First-principles data

4H-silicon carbide, V_Si, 4H polytype, charge -2, spin 1, on the quasi-cubic site of Si, about Cs symmetry, nucleus: C with 3 Si at 1.83 Å, with the most spin by DD-PBE0 on HSE06 geometries (remark: not fully relaxed) => A_iso(¹³C) 55.3 MHz, b(¹³C) (where A∥ = a + 2b) 25.0 MHz, N↑ − N↓ in the atom's Voronoi cell 0.574 electrons